Computed values

Crystal & Symmetry & Functional & C_abs/V of a small sphere in water (400–700 nm) [μm²/μm³] & C_abs/V of a small sphere in water (700–1350 nm) [μm²/μm³] \\
\hline
ScPtGa5 & P4/mmm, no. 123 & r2SCAN & 13 & 5.2 \\
Pd2Pt6Cu & P-6m2, no. 187 & r2SCAN & 13 & 2.3 \\
Ti4Al2ON & P-3m1 & r2SCAN & 15 & 4.9 \\
LaCu2In & Fm-3m, no. 225 & r2SCAN & 23 & 4.2 \\